MACE-MPA-0 (machine-learned potential) run on Ni2AuSn [Cmcm] finished: heat of formation = -0.11 eV atom⁻¹
SevenNet-l3i5 (machine-learned potential) run on Li4Mg2AuGa [R3m] finished: heat of formation = -0.34 eV atom⁻¹